1. La2HfTe5 [Pnma]: r²SCAN+rVV10 formation energy -1.53 eV atom⁻¹
2. trigonal Sb2(PO4)2(P2O7) [No. 147], (0001) slab: HSE06, as a correction to r²SCAN+rVV10 ionization potential from the HSE06 hybrid functional 11.21 eV, electron affinity χ calculated with HSE06 7.67 eV
3. triclinic K4Nb4B7AsO24 [No. 1]: derived from HSE06, and from the study of self-trapping (r²SCAN, with the carrier's self-interaction removed) computed band gap minus the self-trapped hole level depth 2.15 eV
4. tetragonal Ta10Nb5HgBi2 [No. 123]: DFT-r2SCAN ρ 13.24 g/cm3, energy relative to the most stable decomposition products 27 meV atom⁻¹, cohesive energy 6.49 eV atom⁻¹, DOS(EF) 1.00 per eV per atom
5. CaB2C2 [I4/mcm]: DFT-HSE06 computed energy band gap 1.00 eV
6. monoclinic NiHf11O24 [No. 3]: DFT-r2SCAN magnetic moment per atom 0.00 Bohr magnetons per atom
7. monoclinic La2Hf3N6 [No. 12]: DFT-r2SCAN V/N 15.0 Å^3/atom
8. monoclinic RbTlLaYSe4 [No. 10]: r²SCAN+rVV10 ρ 5.60 g/cm3, energy relative to the most stable decomposition products 5 meV atom⁻¹, cohesive energy 4.66 eV atom⁻¹